First-principles data

[r2SCAN+SOC] gray As in R-3m, holes (remark: The undoped crystal's own electrons and holes change the coefficient by 10 μV/K or more up to 10²⁰ per cm³ at 300 K, up to 10²¹ at 600 K and up to 10²¹ at 900 K, and the second set's often at heavier doping and lower temperature too. Those values hang on the overlap, and on giving electrons and holes the same relaxation time. r2SCAN can close a real gap. HSE06 gives these bands no gap): peak relaxation-time-normalized power factor at 300 K = 1.8 ×10¹⁰ W/(m K² s), peak relaxation-time-normalized power factor at 600 K = 7.5 ×10¹⁰ W/(m K² s), peak relaxation-time-normalized power factor at 900 K = 17 ×10¹⁰ W/(m K² s)
[r2SCAN+SOC] Ag4Hg3Sn2Se9 in P1 (remark: The undoped crystal's own electrons and holes change the coefficient by 10 μV/K or more up to 10¹⁸ per cm³ at 600 K and up to 10¹⁹ at 900 K, and the second set's often at heavier doping and lower temperature too. Those values, of which some even have their sign reversed, hang on the gap, and on giving electrons and holes the same relaxation time. r2SCAN usually makes a gap too narrow. HSE06 gives these bands a gap of 0.95 eV): Seebeck coefficient S of the undoped material at 300 K = -622 uV/K, Seebeck coefficient S of the undoped material at 600 K = -362 uV/K, Seebeck coefficient S of the undoped material at 900 K = -260 uV/K
[r2SCAN+U] honeycomb layered Na3Co2SbO6, calculated at 300 K: phonon frequency below which 50% of the heat is carried = 84 1/cm, phonon frequency below which 90% of the heat is carried = 207 1/cm
[DFT-r2SCAN] GeB3 in Imma: average on-site force constant of Ge = 224 N/m, average on-site force constant of B = 340 N/m
[HSE06+SOC] Ba3SrNb2O9 in P63/mmc, holes: peak relaxation-time-normalized power factor at 300 K = 6.4 ×10¹⁰ W/(m K² s), peak relaxation-time-normalized power factor at 600 K = 13 ×10¹⁰ W/(m K² s), peak relaxation-time-normalized power factor at 900 K = 18 ×10¹⁰ W/(m K² s)
[DFT-r2SCAN] Rh3VS4 in P-43m (remark: may be too low, without LO-TO splitting): upper limit of the phonon spectrum = 451 1/cm
[r2SCAN+rVV10] Cu2MgSnTe4 in I-4 (remark: without LO-TO splitting): highest optical phonon frequency at Γ = 262 1/cm
[DFT-r2SCAN] cubic perovskite rubidium magnesium fluoride (remark: without LO-TO splitting): highest optical phonon frequency at Γ = 405 1/cm
[DFT-r2SCAN] barium metavanadate in C2/m: mean polar LO phonon energy = 53 meV
[DFT-r2SCAN] Cu2MgSiS4 in I-42m: E_form = -0.85 eV/atom
[DFT-r2SCAN] Sr2ZnO3 in Pnma: one-dimensional rms displacement of Sr atoms at 298 K = 0.079 Å, one-dimensional rms displacement of Zn atoms at 298 K = 0.078 Å, one-dimensional rms displacement of O atoms at 298 K = 0.086 Å
[DFT-r2SCAN] La3BiO3 in C2/m, calculated at 300 K: phonon frequency below which 50% of the heat is carried = 38 1/cm, phonon frequency below which 90% of the heat is carried = 119 1/cm